Calculated properties

When tetragonal ThNi2Si2 [I4/mmm, No. 139] (compare: structure) is calculated with PBEsol against the same structure, the energy in PBEsol above the lower structure in its try's report is 20 meV per atom.
When RhTe [P63/mmc] (compare: structure) is calculated with PBEsol against the same structure, the energy in PBEsol above the lower structure in its try's report is 56 meV per atom.
When YPt2 [Fd-3m] (compare: structure) is calculated with PBEsol against the same structure, the energy in PBEsol above the lower structure in its try's report is 5 meV per atom.
When cubic KTl2 [Fd-3m, No. 227] (compare: structure) is calculated with PBEsol against the same structure, the energy in PBEsol above the lower structure in its try's report is 38 meV per atom.